Computed values

DFT-r2SCAN run on Ta₆ReTc in I4/mmm finished: interband part of Im ε(ω) at a photon energy of 3 eV = 21, interband part of Im ε(ω) at a photon energy of 5 eV = 15
DFT-r2SCAN run on LuNi2B2C in I4/mmm finished: interband part of Im ε(ω) at a photon energy of 3 eV = 14, interband part of Im ε(ω) at a photon energy of 5 eV = 5.7
DFT-r2SCAN run on ordered Zr₀.₂₅Ti₀.₇₅ in Pmm2 finished: interband part of Im ε(ω) at a photon energy of 3 eV = 16, interband part of Im ε(ω) at a photon energy of 5 eV = 6.7
DFT-r2SCAN run on NiRh₄Ge₂ in R3̄m finished: interband part of Im ε(ω) at a photon energy of 3 eV = 13, interband part of Im ε(ω) at a photon energy of 5 eV = 7.5
DFT-r2SCAN run on YIr₂GaSi in P4/nmm finished: interband part of Im ε(ω) at a photon energy of 0.5 eV = 50, interband part of Im ε(ω) at a photon energy of 0.75 eV = 24, interband part of Im ε(ω) at a photon energy of 1 eV = 27, interband part of Im ε(ω) at a photon energy of 1.25 eV = 13, interband part of Im ε(ω) at a photon energy of 1.5 eV = 19, interband part of Im ε(ω) at a photon energy of 2 eV = 17
r2SCAN+rVV10 run on AgHf₄Te₈ in F4̄3m finished: interband part of Im ε(ω) at a photon energy of 3 eV = 5.6, interband part of Im ε(ω) at a photon energy of 5 eV = 9.0
DFT-r2SCAN run on SrCu₈P₄ in I4/m finished: interband part of Im ε(ω) at a photon energy of 0.5 eV = 30, interband part of Im ε(ω) at a photon energy of 0.75 eV = 11, interband part of Im ε(ω) at a photon energy of 1 eV = 7.8, interband part of Im ε(ω) at a photon energy of 1.25 eV = 10, interband part of Im ε(ω) at a photon energy of 1.5 eV = 13, interband part of Im ε(ω) at a photon energy of 2 eV = 11
DFT-r2SCAN run on Y₃Nb₂Al₉ in Immm finished: interband part of Im ε(ω) at a photon energy of 0.5 eV = 61, interband part of Im ε(ω) at a photon energy of 0.75 eV = 42, interband part of Im ε(ω) at a photon energy of 1 eV = 31, interband part of Im ε(ω) at a photon energy of 1.25 eV = 28, interband part of Im ε(ω) at a photon energy of 1.5 eV = 25, interband part of Im ε(ω) at a photon energy of 2 eV = 21
r2SCAN+rVV10 run on ordered Y₃AsTe₀.₅Se₁.₅ in C2/m finished: interband part of Im ε(ω) at a photon energy of 3 eV = 3.9, interband part of Im ε(ω) at a photon energy of 5 eV = 8.2
DFT-r2SCAN run on ZrTi₂ZnN in P4/mmm finished: interband part of Im ε(ω) at a photon energy of 3 eV = 13, interband part of Im ε(ω) at a photon energy of 5 eV = 8.3
DFT-r2SCAN run on Nb₁₂Rh₃Ir in Pmmm finished: interband part of Im ε(ω) at a photon energy of 0.5 eV = 105, interband part of Im ε(ω) at a photon energy of 0.75 eV = 82, interband part of Im ε(ω) at a photon energy of 1 eV = 63, interband part of Im ε(ω) at a photon energy of 1.25 eV = 52, interband part of Im ε(ω) at a photon energy of 1.5 eV = 53, interband part of Im ε(ω) at a photon energy of 2 eV = 36
DFT-r2SCAN run on Mg₃AuAl₃Ge₂ in P6̄2m finished: interband part of Im ε(ω) at a photon energy of 0.5 eV = 8.9, interband part of Im ε(ω) at a photon energy of 0.75 eV = 9.5, interband part of Im ε(ω) at a photon energy of 1 eV = 5.0, interband part of Im ε(ω) at a photon energy of 1.25 eV = 21, interband part of Im ε(ω) at a photon energy of 1.5 eV = 31, interband part of Im ε(ω) at a photon energy of 2 eV = 38
DFT-r2SCAN run on SrMg₂Pt in Cmcm finished: interband part of Im ε(ω) at a photon energy of 3 eV = 6.8, interband part of Im ε(ω) at a photon energy of 5 eV = 2.6
DFT-r2SCAN run on Ta₄BAs in P4/mcc finished: interband part of Im ε(ω) at a photon energy of 0.5 eV = 75, interband part of Im ε(ω) at a photon energy of 0.75 eV = 54, interband part of Im ε(ω) at a photon energy of 1 eV = 44, interband part of Im ε(ω) at a photon energy of 1.25 eV = 32, interband part of Im ε(ω) at a photon energy of 1.5 eV = 29, interband part of Im ε(ω) at a photon energy of 2 eV = 24
DFT-r2SCAN run on TiRh₆Al in P4/mmm finished: interband part of Im ε(ω) at a photon energy of 3 eV = 24, interband part of Im ε(ω) at a photon energy of 5 eV = 6.5
DFT-r2SCAN run on Y₂Ni₆B in R3̄m finished: interband part of Im ε(ω) at a photon energy of 3 eV = 14, interband part of Im ε(ω) at a photon energy of 5 eV = 5.7